r2SCAN meta-GGA run on Li₂MgSnSe₃S [Pc] finished: formation energy from the elements = -1.15 eV/atom